Calculated properties

When the point defect Ti_Nb in Li₂TaNbO₆ [R3, No. 146] (1-in-4 replacement) is calculated with PBEsol, the computed width of the largest electronic gap close to EF is 3.955 eV and the computed energy of the lowest unoccupied state relative to the highest occupied state is 0.000 eV. We ran WC on WMoCSi [Pmm2] (under +0.5% of biaxial strain in the (100) plane (on the ordered crystal's own axes)) and found that its average DOS within approximately ±0.4 eV of the Fermi level is 0.488 states/eV per atom. We ran r2SCAN on the neutral point defect V_Sn in a sheet of Sn₂ZrPtS₄Se₄ (36 atoms/cell) and found that its IP is 6.01 eV. When NaLi7F8 [Fm-3m] is calculated with PBEsol, the calculated density is 2.693 g cm⁻³, the average nearest-neighbor distance ⟨dNN⟩ is 2.019 Å, the unit-cell edge length a is 8.200 Å, the average nearest-neighbor distance around Li (CN = 6) is 2.039 Å and the average nearest-neighbor distance around Na (CN = 6) is 2.134 Å. We ran PBE+D3 on the In₂NP (112̄0) surface [P3m1, No. 156] (slab thickness = 5.8 Å) and found that its IP is 5.26 eV. We ran PBEsol on the SnSiO₄ (110) surface [C222₁, No. 20] (slab thickness = 15.3 Å) and found that its IP is 8.32 eV. When the GeSi₂N₄ (010) surface [P2₁/m, No. 11] (slab thickness = 5.9 Å) is calculated with PBE (remark: doubtful: it includes the strain energy of another functional's geometry), the specific surface energy is 2.32 J m-2. When a freestanding sheet of TlGaSSe [P3m1, No. 156] (3-layer slab) is calculated with PBE+D3(BJ) (remark: doubtful), the vacuum work function is 4.61 eV. We ran PBEsol on the CoFe (110) surface [Pm3̄m, No. 221] (slab thickness = 5.9 Å) and found that its average DOS within approximately ±0.2 eV of the Fermi level is 0.767 states/eV per atom, its spin polarization near the Fermi level is -53.05 % and its largest single-site spin moment (m_max) is 2.801 μ_B. When InGaSb2 [P3m1] is calculated with PET-OMAD-S+D3(BJ) (machine-learned potential), the enthalpy of formation is 0.00 eV/atom. When In₄AlSb₅ [Cm, No. 8] is calculated with PBEsol, the enthalpy of formation is -0.08 eV/atom. We ran PBEsol on the point defect P_N (site 3 of 3) in Zr₆CN₅ [P2/m, No. 10] (1-in-10 replacement) and found that its substitution energy E_sub is 3.09 eV. We ran PW91 on SnAu₂Ag₄In₅ [Cm, No. 8] (remark: doubtful: it includes the strain energy of another functional's geometry) and found that its mixing energy relative to Au₃Ag₄In₅ and Sn₃Ag₄In₅ in the Cm structure is 29.22 meV/atom. When the neutral point defect V_Ge in GeSi₁₁ [P3m1, No. 156] (48-atom supercell, Si-rich conditions) is calculated with PBEsol (remark: doubtful: it includes the strain energy of another functional's geometry), the ΔEf is 3.18 eV. When the RuPtO₄ (100) surface [Cmmm, No. 65] (slab thickness = 12.9 Å) is calculated with PBE, the average DOS within approximately ±0.2 eV of the Fermi level is 0.569 states/eV per atom, the spin polarization near the Fermi level is 11.50 % and the largest single-site spin moment (m_max) is 0.707 μ_B. We ran r2SCAN on NiPdGe₂ [Pmn2₁, No. 31] and found that its enthalpy of formation is -0.31 eV/atom. We ran PBEsol on trirutile MgTa₂O₆ and found that its enthalpy of formation is -2.96 eV/atom. We ran PBE on the HfTa₂C₃ (101̄0) surface [P3̄m1, No. 164] (slab thickness = 8.3 Å) and found that its average DOS within approximately ±0.2 eV of the Fermi level is 0.345 states/eV per atom. When the rutile GeO₂ (101) surface (slab thickness = 7.3 Å) is calculated with HSE06@PBE, the E_vac − E_CBM is 4.84 eV. We ran revPBE on the AuAg₂ (0001) surface [P3̄m1, No. 164] (slab thickness = 14.5 Å) and found that its specific surface energy is 0.80 J m-2. We ran HSE06@PBE on a freestanding sheet of 3R-MoSSe (2-layer slab) (remark: doubtful) and found that its IP is 4.63 eV. We ran PBEsol on the (100) surface of LuNi2B2C [I4/mmm] (3.4 Å film) and found that its specific surface energy is 2.45 J m-2. When P substituting for Si in PbSiGe2 [Pmm2] (25% P) is calculated with PBE, the average DOS within approximately ±0.4 eV of the Fermi level is 0.179 states/eV per atom. When the point defect Co_Li in LiGaSe₂ [P4̄m2, No. 115] (1-in-8 replacement) is calculated with PBEsol, the computed width of the largest electronic gap close to EF is 0.373 eV and the computed energy of the lowest unoccupied state relative to the highest occupied state is 0.000 eV. As measured, undoped LiGaSe2 (Pna21) has a band gap of 3.57 eV. When a neutral Mo-on-W antisite (next to 6 Te) in WMoS2Te2 [P3m1] (36-atom cell, from the pure elements) is calculated with optB88-vdW (remark: doubtful: it includes the strain energy of another functional's geometry), the ΔEf is -0.66 eV. When a neutral Li vacancy (next to 4 Li and 4 Sb) in Li3Sb [Fm-3m] (32-atom cell, Li-rich) is calculated with LDA, the ΔEf is 1.33 eV. When PdBiSb [P-1] is calculated with PBE, the computed Eg is 0.00 eV. When the Pb₂SSe (112̄0) surface [R3̄m, No. 166] (slab thickness = 4.3 Å) is calculated with revPBE, the IP is 4.49 eV. When the neutral point defect Ge_Bi (site 1 of 2) in a sheet of GeBi₂Te₄ (28 atoms/cell) is calculated with LDA (remark: doubtful), the total magnetic moment per cell is 0.000 μ_B and the largest single-site spin moment (m_max) is 0.000 μ_B. When the In₂Si₂O₇ (110) surface [C2/m, No. 12] (slab thickness = 15.6 Å) is calculated with rVV10, the E_vac − E_CBM is 5.16 eV. We ran PBEsol on the point defect Ga_Ni (site 3 of 3) in Ni₃TeO₆ [R3, No. 146] (1-in-12 replacement) and found that its substitution energy E_sub is -1.81 eV. We ran PET-OMat-S (machine-learned potential) on the point defect Cl_S (site 2 of 3) in wurtzite-stannite Cu₂CdGeS₄ (1-in-16 replacement) and found that its substitution energy E_sub is 0.29 eV.